Calculated properties

Formula, Symmetry, System, Functional, Remark, Result, lab value
tetragonal Rh8In(110) surface, I4/mmm, 11.5 Å thick film, WC, doubtful: it includes the strain energy of another functional's geometry, surface energy per unit area 2.71 J m⁻², -
D022 TaAl3, I4/mmm, "Au(Ta) center, site fraction 1/9", r²SCAN, -, N(E) within ~0.4 eV of EF 0.205 states/eV per atom, -
Ti2Al, Pnma, "(010) surface, 9.0 Å film", r2SCAN+D3(BJ), -, vacuum work function 4.43 eV, -
trigonal Y2PtPd3In2, P3m1, "Cd(In) center (next to 6 Pd), site fraction 1/8", r²SCAN, -, N(E) within ~0.4 eV of EF 0.506 states/eV per atom, -
tetragonal BaMgCu, P4/nmm, -, SG4, -, N(E) within ~0.2 eV of EF 0.770 states/eV per atom, -
Y3C2, -, "film, in (11-20) orientation,, thickness: approx. 7 Å", PBEsol, -, N(E) within ~0.2 eV of EF 0.409 states/eV per atom, -
monoclinic In4AlP2Sb3, Cm, -, PBEsol, -, calculated band gap 0.00 eV, -
tetragonal KAgSe, P4/nmm, -, PBEsol, -, cell length a 4.441 Å; lattice parameter c 7.645 Å; mass per unit volume 4.977 g/cm^3; mean distance to the closest neighbouring atom 2.932 Å; average bond length from Ag to its 4 closest atoms 2.758 Å, "a = 4.52, c = 7.59 Å (PbFCl type, X-ray diffraction), density 4.84 g/cm³ (PbFCl type, X-ray density, X-ray diffraction)"